Calculated properties

| Crystal | Functional | d(Al_ads–Ti_surf), shortest [Å] | d_min(Al_ads-Al_surf) [Å] | d(Cl_ads–Al_surf), shortest [Å] | Intra-adsorbate Al–C bond length [Å] | Longest C-C bond length in the adsorbate [Å] | Intra-adsorbate Al–Cl bond length [Å] |
|---|---|---|---|---|---|---|---|
| Al(CH3CH(CH2)CH3)Cl adsorbed on Al-terminated γ-TiAl(110) | rev-vdW-DF2 | 2.67 | 2.85 | 2.37 | 2.00 | 1.54 | 2.42 |